Calculated properties

HSEsol predicts that C1 N2 Ta2 Ti1 [P-3m1] has an atomic volume of 10.1 A^3/atom.
SevenNet-0 (machine-learned potential) gives Ga3AlP2Sb2 [Cmm2] (+4.5% uniaxial strain along [001], other dimensions held) a frequency of the lowest Γ-point optical mode (negative values denote imaginary frequencies) of 61.50 cm^-1.